Si(111) with a monolayer of Br (one on each outermost Si atom), etch step (*Si)3SiBr + MeOH(g) → (*Si)3Si(OCH3) + HBr(g) (MeOH replacing Br), 1.15 nm² surface cell | r2SCAN+rVV10 (remark: so low a frequency is only rough) | lower bound on the transition state's imaginary frequency 119 cm-1
clean InP(110) slab, reaction Zn(C2H5)2(g) → ZnC2H5* + C2H5* (dissociative adsorption; ZnC2H5 goes to the P atom and C2H5 to the In atom) at two top atoms that face each other across a trough (bare In and bare P), 1.47 nm² supercell | r2SCAN+rVV10 (remark: so low a frequency is only rough) | lower bound on the transition state's imaginary frequency 185 cm-1